formula & space group & case & functional & result \\
\hline
CsCuK$_4$O$_2$Se & P4/mmm & uniaxial strain ε = -1.5% along [001] & GGA-PBEsol & energy relative to the unstrained cell 1.170 meV/atom; uniaxial stress, positive in tension -0.904 GPa \\
ZrS$_3$ (zirconium trisulphide) & P2$_1$/m & uniaxial strain ε = -3% along [010] & DFT-LDA & energy relative to the unstrained cell 9.078 meV/atom; uniaxial stress, positive in tension -4.875 GPa \\
AsGa$_3$InNP$_2$ & Pmm2 & biaxially strained by +1.5% in the (001) plane & DFT-LDA & energy relative to the unstrained cell 3.563 meV/atom; mean in-plane stress, positive in tension 1.956 GPa \\
Ca$_2$O$_{10}$SiSnTi$_2$ & C2 & biaxially strained by +0.75% in the (010) plane & PET-OMAD-S (machine-learned potential) & energy relative to the unstrained cell 0.758 meV/atom; mean in-plane stress, positive in tension 1.324 GPa \\